First-principles data

crystal & case & theory & remark & lg(k$_{fwd}$/s⁻¹) at 200 °C & lg(k$_{fwd}$/s⁻¹) at 300 °C & lg(k$_{fwd}$/s⁻¹) at 400 °C & log10 of the reactive uptake coefficient at 300 °C, excluding site blocking by the layer \\
\hline
reaction Mo(N(CH3)2)4* → Mo(CH3NCH2)(N(CH3)2)3* + H* on Mo(321) precovered with 3.0 N(CH3)2 per nm² & cell cross-section 1.67 nm^2 & harmonic transition-state theory on r2SCAN+rVV10//rev-vdW-DF2 & the same calculation in rev-vdW-DF2 missed its lab check on clean surfaces' barriers; may be too fast, as any rise to the separated fragments isn't counted & 8.7 & 9.4 & 9.9 & 0.0 \\